DFT results

When Ni2Cu3 (P-3m1) is calculated with r2SCAN meta-GGA, the density is 8.247 g/cm³, the mean distance to the nearest neighbour is 2.347 Å, the lattice constant a is 3.882 Å, the lattice constant c is 4.751 Å and the mean distance from the Cu site to its first shell of neighbours is 2.533 Å.